Q: What does r2SCAN meta-GGA give for the (001) facet of lanthanum cobalt boride LaCo₂B₂ (space group I4/mmm) (slab: large)?
A: The ΔE_H₂O* (r2SCAN) is -0.89 eV, the ΔE_NH₃* (r2SCAN) is -0.71 eV and the r²SCAN relative adsorption energy ΔΔE_ads(H₂O − NH₃) is -0.18 eV.

Task: estimate the r2SCAN meta-GGA result for the cadmium hafnium nitride Cd₂Hf₅N₄ (space group P6₃/mmc).
Answer: density ρ 12.42 g/cm³, cohesive energy E_c 6.24 eV per atom and total density of states (TDOS) at E_F 0.256 per eV per atom

Q: What does r2SCAN meta-GGA give for the (102) facet of yttrium tungsten oxide Y₂WO₆ (space group P2₁2₁2₁)?
A: The surface energy per unit area is 1.09 J/m2.

Task: estimate the r2SCAN meta-GGA result for the (110) surface of TbRu2P (space group Pnma).
Answer: workfunction 3.88 eV

Q: What does r2SCAN+rVV10 give for La₁₆Ga₈AsN₂₃ (space group P2)?
A: The volume per atom is 16.0 Å³ per atom.

Task: estimate the r2SCAN+rVV10 result for Na₂BaGeTe₄ (space group I-42m).
Answer: volume per atom 34.9 Å³ per atom

Task: estimate the r2SCAN meta-GGA result for the (12-2) facet of barium hafnium sulfide BaHf₂S₄ (space group P2₁/m).
Answer: surface energy per unit area 0.50 J/m2

Q: What does HSE06 hybrid DFT give for Cs₂B₃ON₃ (space group P321)?
A: The calculated min. direct gap is 1.49 eV and the calculated band gap in the presence of spin-orbit coupling is 1.48 eV.